In7PAsSb5 (space group P1, no. 1), neutral vacant indium site (site 2 of 7), 28-site supercell by AM05 → theoretical occupied-unoccupied gap 0.000 eV
tetragonal InTe, bismuth incorporated on the indium sublattice (4-fold site), on 1 of 16 sublattice sites by DFT-PBEsol → theoretical occupied-unoccupied gap 0.000 eV
In6Ga12As3Bi2Sb13 (space group P3, no. 143), dopants far apart by sX-LDA → theoretical occupied-unoccupied gap 0.000 eV
Cd2SSe (space group Pmm2), Bi substituting for S (site 2 of 2), 1 in 6 by DFT-HSE06 → theoretical occupied-unoccupied gap 0.000 eV, total magnetic moment per cell 1 Bohr magnetons, largest single-site spin moment (m_max) 0.308 Bohr magnetons
Ag3NO3Se (space group R3c, no. 161), germanium incorporated on the selenium sublattice, on 1 of 4 sublattice sites by DD-r2SCANH → theoretical occupied-unoccupied gap 1.143 eV, total magnetic moment per cell 2 Bohr magnetons, largest single-site spin moment (m_max) 0.715 Bohr magnetons
MgPbSnSe3 (space group P3m1, no. 156) by DFT (LDA) → theoretical occupied-unoccupied gap 0.102 eV
CdHgSeTe (space group P-4m2, no. 115), arsenic incorporated on the tellurium sublattice (next to 4 Hg), on 1 of 8 sublattice sites by r2SCAN+D3(BJ)-ATM → theoretical occupied-unoccupied gap 0.000 eV
Ga4PAs2Sb (space group Amm2, no. 38), carbon incorporated on the phosphorus sublattice, on 1 of 4 sublattice sites by DFT-r2SCAN → theoretical occupied-unoccupied gap 0.000 eV
RbKSn2Bi2 (space group P3m1), neutral K interstitial, 24-atom cell by DFT-HSE06 → theoretical occupied-unoccupied gap 0.000 eV
BaLa2RuO6 (space group R-3), Lu substituting for La, 1 in 8 by HISS → theoretical occupied-unoccupied gap 3.172 eV, total magnetic moment per cell 8 Bohr magnetons, largest single-site spin moment (m_max) 1.444 Bohr magnetons
In3GaAs4 (space group Pmm2, no. 25), neutral native gallium interstitial, 32-site supercell by BEEF-vdW → theoretical occupied-unoccupied gap 0.000 eV
KAgRuCl6 (space group P312, no. 149), selenium incorporated on the chlorine sublattice, 16.7% Se-doped by DFT-HSE06 → theoretical occupied-unoccupied gap 1.206 eV, total magnetic moment per cell 1 Bohr magnetons, largest single-site spin moment (m_max) 1.002 Bohr magnetons
W3MoS2Te6 (space group Pmm2, no. 25), neutral vacant sulfur site, 24-site supercell by rVV10 → theoretical occupied-unoccupied gap 0.000 eV
Cu2CdGeTe4 (space group I-42m, no. 121), antimony incorporated on the copper sublattice, on 1 of 8 sublattice sites by DFT-PBEsol → theoretical occupied-unoccupied gap 0.000 eV
K2VCl3F (space group Immm, no. 71) by DFT-PBEsol (remark: not the ground state) → theoretical occupied-unoccupied gap 0.000 eV
Sr2CuB2O6 (space group P21/c) by DSH → theoretical occupied-unoccupied gap 7.096 eV, largest single-site spin moment (m_max) 0.867 Bohr magnetons
AuCoO2 (space group P63/mmc), Zn substituting for Co, 1 in 8 by DFT-HSE06 → theoretical occupied-unoccupied gap 0.000 eV
Li2O (space group Fm-3m), Si substituting for O, 1 in 16 by r2SCANh → theoretical occupied-unoccupied gap 0.000 eV, total magnetic moment per cell 2 Bohr magnetons, largest single-site spin moment (m_max) 0.520 Bohr magnetons
In3Ga5TeSe7 (space group P3m1, no. 156) by r2SCAN+rVV10 → theoretical occupied-unoccupied gap 0.130 eV
Ba3NiO4 (space group R-3c, no. 167), tin incorporated on the nickel sublattice, on 1 of 4 sublattice sites by DFT-PBEsol → theoretical occupied-unoccupied gap 0.614 eV
Pb7STe6 (space group C2/m, no. 12) by DD-RSH-CAM+SOC → theoretical occupied-unoccupied gap 0.097 eV
stannite Cu2CdSnS4 (space group I-42m) by revM06 → theoretical occupied-unoccupied gap 2.675 eV
Cs2CdS2 (space group Ibam), P substituting for S, 1 in 12 by DFT-r2SCAN → theoretical occupied-unoccupied gap 0.933 eV
pseudobrookite-type Al2TiO5, chromium incorporated on the aluminum sublattice, 8.33% Cr-doped by DFT-PBEsol → theoretical occupied-unoccupied gap 1.109 eV